formula, method, result
HfSiO4 (101)/ZnSe (110) heterojunction, r²SCAN+rVV10 with HSE06 band edges, VBM of HfSiO4 relative to ZnSe -2.52 eV; CBM of HfSiO4 relative to ZnSe 2.43 eV
LaOF (001)/ZnCr2O4 (100) heterojunction, r²SCAN+rVV10 with HSE06 band edges, VBM of LaOF relative to ZnCr2O4 -0.612 eV; CBM of LaOF relative to ZnCr2O4 1.53 eV
Cu3TaS4 (110)/GaAs (110) heterojunction, r²SCAN+rVV10 with HSE06 band edges, VBM of Cu3TaS4 relative to GaAs -0.717 eV; CBM of Cu3TaS4 relative to GaAs 0.824 eV
Xe (111)/ThSiO4 (100) heterojunction, r²SCAN+rVV10 with HSE06 band edges, VBM of Xe relative to ThSiO4 0.0751 eV; CBM of Xe relative to ThSiO4 0.241 eV